Simulation summary

Within r²SCAN, SrZnAl₂S₅ in Pna2₁ is found to have a volume of 25.1 Å³/atom.

The (116) surface of Be5SiB2C in I-4m2 was studied in r²SCAN, where its work function equals 4.74 eV.

Within r²SCAN+rVV10, Mn₃ZrS₅ in Cmcm is found to have a largest atomic moment of 4.21 μB, a magnetisation of 0.00 T and a lead of parallel spins over the best other order of -82 meV per magnetic atom.

Within r²SCAN, CaC2As2 in P-1 is found to have a largest atomic moment of 0.20 μB, a magnetisation of 0.00 T, a size of the spin polarisation at Fermi level of 0.00 % and a lead of parallel spins over the best other order of -9 meV per magnetic atom.

NiGa in P213 was studied in GGA-PBEsol, where its density equals 8.78 g/cm³, its energy above competing phases equals -6 meV/atom and its states at Fermi level equals 0.35 per eV per atom.

Bi₂GeSb₂Te₄ in P-3m1 was studied in r²SCAN+D4, where its formation energy equals -0.14 eV/atom.

Within HSE, LiBe₄P₃ in Cmcm is found to have a theoretical least direct gap of 2.15 eV.

Ru₃As₂ in P-1 was studied in r²SCAN+rVV10, where its formation energy equals -0.16 eV/atom.